Simulation summary

| Compound | Space group | Case | Functional | Remark | Result | measured |
|---|---|---|---|---|---|---|
| rhombohedral ordered Hf0.6Zr0.4N | R-3m | -1.5% (0001) biaxial strain, out-of-plane dimension fixed | WC | - | density of states N(E) averaged over approximately EF ± 0.2 eV 0.324 states/eV per atom | - |
| SnBi2P2I2 | R3m | - | DFT (LDA) | - | density of states N(E) averaged over approximately EF ± 0.2 eV 0.552 states/eV per atom | - |
| rutile vanadium(IV) oxide | - | uniaxial strain ε = +2% along [100] | DFT (LDA) | - | density of states N(E) averaged over approximately EF ± 0.2 eV 0.683 states/eV per atom; spin polarization around the Fermi energy 42.36 %; maximum local spin moment 0.825 μ_B | - |
| BaPd2P2 | P4/mmm | - | rev-vdW-DF2 | - | density of states N(E) averaged over approximately EF ± 0.2 eV 0.435 states/eV per atom | - |
| tetragonal Pb2PdHgO4 | P4/mmm | - | DFT-r2SCAN | doubtful | density of states N(E) averaged over approximately EF ± 0.2 eV 0.158 states/eV per atom | - |
| L12 Ni3Pd | - | - | r2SCAN+rVV10 | - | density of states N(E) averaged over approximately EF ± 0.2 eV 1.230 states/eV per atom; spin polarization around the Fermi energy -80.71 %; maximum local spin moment 0.792 μ_B | - |
| orthorhombic NbMoPt2 | Pmm2 | - | DFT (LDA) | - | density of states N(E) averaged over approximately EF ± 0.2 eV 0.515 states/eV per atom; avg. Fermi velocity vF 5.071 10⁵ m/s | - |
| Pd (palladium) | - | - | DFT-PBE | - | density of states N(E) averaged over approximately EF ± 0.2 eV 2.227 states/eV per atom; avg. Fermi velocity vF 2.758 10⁵ m/s; GH 42.74 GPa; aggregate Young's modulus Y (VRH) 118.2 GPa; elastic modulus C11 200.3 GPa; elastic modulus C12 152.5 GPa | shear modulus = 43 GPa (polycrystal, 298 K, coarse-grained, ultrasonic), Young's modulus = 117 GPa (fcc), C11 = 227.1 GPa (fcc, 298 K), C12 = 176 GPa (cubic, single crystal, 298 K, adiabatic) |
| hexagonal AgAl | P-6m2 | (0001) in-plane biaxial strain of -0.8% | SCAN | - | density of states N(E) averaged over approximately EF ± 0.2 eV 0.228 states/eV per atom; avg. Fermi velocity vF 10.11 10⁵ m/s; strain-induced change in total energy 1.404 meV atom⁻¹; average of the two in-plane principal stresses (tension taken as positive) -0.877 GPa | - |
| rhombohedral MgLi | R-3m | - | DFT-PBE | - | density of states N(E) averaged over approximately EF ± 0.2 eV 0.411 states/eV per atom; avg. Fermi velocity vF 8.669 10⁵ m/s | - |
| trigonal InAlCO | P3m1 | - | WC | doubtful: the average over energy may be far from the value at the Fermi level itself, and can even change the other way | density of states N(E) averaged over approximately EF ± 0.2 eV 0.140 states/eV per atom | - |
| 1T-iron dichloride | - | (0001) in-plane biaxial strain of -1% | rev-vdW-DF2 | - | density of states N(E) averaged over approximately EF ± 0.2 eV 0.768 states/eV per atom; avg. Fermi velocity vF 1.556 10⁵ m/s; spin polarization around the Fermi energy -100 %; maximum local spin moment 3.492 μ_B; strain-induced change in total energy 1.329 meV atom⁻¹; average of the two in-plane principal stresses (tension taken as positive) -0.926 GPa | unstrained FeCl2 (rhombohedral, R-3m): ordered moment = 4.5 μB (for Fe, neutron diffraction) |